Gd7O16RhSc8 in C2/m was studied in r2SCAN (remark: the magnetic order is undecided), where its net magnetization equals 0.26 μ_B/atom.
Within rev-vdW-DF2, As2Ge3P in C2/m is found to have a net magnetization of 0.00 μ_B/atom.
Within r2SCAN, ScTe4Zr2 in C2/m is found to have a net magnetization of 0.00 μ_B/atom.
Within r2SCAN+U, CaCo3O14P4 in P2_1/c is found to have a net magnetization of 0.00 μ_B/atom.
NiTa in Cmcm was studied in r2SCAN, where its net magnetization equals 0.00 μ_B/atom.
Within r2SCAN+rVV10, CdGeS4Tl2 in I-42m is found to have a net magnetization of 0.00 μ_B/atom.
LuN2Zr in R-3m was studied in r2SCAN, where its net magnetization equals 0.00 μ_B/atom.
YSc2Te in Cmcm was studied in PBEsol, where its net magnetization equals 0.00 μ_B/atom.